Computed values

Calculations on HfSi5C6 (space group P3m1, trigonal) with GFN1-xTB (tight binding) yield a calculated min. direct gap of 1.378 eV.